| Formula | Space group | Method | Result |
|---|---|---|---|
| monoclinic C13H14O3S2 | #4 | r²SCAN + SOC | valence spin splitting 0.00 meV; conduction spin splitting 0.00 meV |
| tetragonal AgMn2GeTe4 | #121 | r²SCAN+rVV10 | plasma frequency 0.44 eV; rms Fermi velocity 2.42 ×10⁵ m/s; resistivity times mean free path 731 ×10⁻¹⁶ Ω m²; lowest plasma frequency 0.42 eV; highest plasma frequency 0.46 eV; resistivity times mean free path along best axis 597 ×10⁻¹⁶ Ω m² |
| orthorhombic LiCaPaS4 | #74 | r²SCAN+rVV10 | energy above hull 46 meV/atom; cohesive energy 5.19 eV/atom; density 3.82 g/cm³; formation energy with spin-orbit coupling -1.910 eV/atom |
| ZnGeAsP | I212121 | r2SCAN meta-GGA | distance to the next valence band 0.01 eV |
| triclinic Li2PbPaBr8 | #2 | r²SCAN+rVV10 | other spins edge below the valence band top 1.63 eV; other spins edge above the conduction band bottom 0.34 eV |
| Zr2InB2 | Cmmm | r2SCAN meta-GGA | quadrupole coupling size (In) 81.7 MHz; highest NQR line (In) 13.4 MHz; field gradient Vzz (B) 0.63 ×10²¹ V/m²; field gradient's asymmetry (B) 0.69; quadrupole coupling size (B) 0.619 MHz; highest NQR line (B) 0.334 MHz |
| hexagonal DyPdPb | #189 | r2SCAN meta-GGA | mean Bader charge (Dy) 1.58 e; mean Bader charge (Pd) -1.14 e; mean Bader charge (Pb) -0.44 e |
| triclinic C10H24CuN4O14 | #2 | r²SCAN+rVV10 | energy above hull 117 meV/atom; cohesive energy 4.44 eV/atom; density 1.83 g/cm³ |
| orthorhombic Sm2Tl | #59 | r2SCAN meta-GGA | plasma frequency 1.91 eV; rms Fermi velocity 2.99 ×10⁵ m/s; resistivity times mean free path 42.6 ×10⁻¹⁶ Ω m²; lowest plasma frequency 1.83 eV; highest plasma frequency 2.00 eV; resistivity times mean free path along best axis 38.5 ×10⁻¹⁶ Ω m² |
| KNd(SO4)2 | P21/c | r2SCAN meta-GGA | mean Bader basin volume (K) 19.3 Å³; mean Bader basin volume (Nd) 15.8 Å³; mean Bader basin volume (S) 3.5 Å³; mean Bader basin volume (O) 15.3 Å³ |
| orthorhombic TbPdGe2 | #71 | r2SCAN meta-GGA | states at the Fermi level 0.33 per eV per atom |
| tetragonal ScHf2P2 | #127 | r2SCAN meta-GGA | states at the Fermi level per eV per atom of its element (Sc 3d) 0.56; states at the Fermi level per eV per atom of its element (Hf 5d) 0.56; states at the Fermi level per eV per atom of its element (P 3p) 0.056 |